Simulation summary

| Compound | System | Method | Remark | Transition level above valence band of 4H-SiC (+2/+1) [eV] | Transition level above valence band of 4H-SiC (+1/0) [eV] |
|---|---|---|---|---|---|
| O vacancy near the interface of nitrided SiO2 on 4H-SiC(11-20) | within a-SiO2, 0.6 Å beyond interface 1, first shell of 2 Si | HISS | one site in one model; a metastable level in HSE06; the same calculation in HSE06 missed its lab check | 0.60 | 0.42 |